[PBEsol] Sn₂In₃AlS₂ in C2, monoclinic: density of states N(E) averaged over approximately E_F ± 0.2 eV = 0.060 states/eV per atom
[r²SCAN-L] InCuMg₂S₄ in I-42m, tetragonal: electron band mass = 0.23 mₑ
[HSE06+D3(BJ)] Mo4Se5STe2 in P1: calculated band gap = 1.02 eV
[HSE06+D3] CH₄ in C2/c, monoclinic, at p = 8 GPa: calculated minimum vertical band gap = 10.02 eV
[LDA] HgTi₂I₂Br₂ in C2/m, monoclinic: cell volume per atom = 26.9 Å³ per atom
[PBEsol+DMFT] WMnB₄ in Immm, orthorhombic: maximum PM-phase persistent d-shell moment = 2.428 Bohr magnetons, instantaneous d-shell moment (maximum over sites) = 2.901 Bohr magnetons
[r2SCAN] Nb2GaP in R-3m: cell volume per atom = 17.1 Å³ per atom
[r2SCAN] YMoO4 in C2/c: density of states N(E) averaged over approximately E_F ± 0.4 eV = 0.188 states/eV per atom, spin polarization near E_F = 97.65 %, highest Γ-point phonon frequency of the simulation cell = 804.3 cm-1